With r²SCAN, we obtain for TaNi6Al [P63/mmc] a ρ × λ (worst axis) of 50.4 ×10⁻¹⁶ Ω m².

With r²SCAN, we obtain for Rh$_{2}$Pt$_{5}$ [C2/m, No. 12] a ρ × λ (worst axis) of 6.99 ×10⁻¹⁶ Ω m² and a current spin polarization of 8 %.

With r²SCAN, we obtain for Sc$_{2}$GeSb [Cmcm, No. 63] a ρ × λ (worst axis) of 88.6 ×10⁻¹⁶ Ω m².

With r²SCAN, we obtain for AuInGa$_{2}$ [P2$_{1}$/m, No. 11] a ρ × λ (worst axis) of 15.3 ×10⁻¹⁶ Ω m².